Computed values

r2SCAN gives a (0 0 1)-oriented CsHg2GaSe4 surface (I222, orthorhombic) (thickness t = 13.7 Å) an electron affinity of 3.87 eV.
BEEF-vdW gives Nb6CoRh (Pm-3, cubic) a volume of 16.9 Å³ per atom.
r2SCAN predicts that a substitutional Sn impurity at the Hg site in stannite Cu2HgGeS4 (1-in-4 replacement) has a lattice constant a of 5.593 Å, a lattice constant c of 10.34 Å, a mean distance from the doped site to its 4 nearest neighbours of 2.733 Å and a change in volume per atom of 1.655 %.
r2SCAN predicts that the (110) surface of Sc5Co4Ga (P4/mmm) (4.4 Å film) has a work function of 3.57 eV.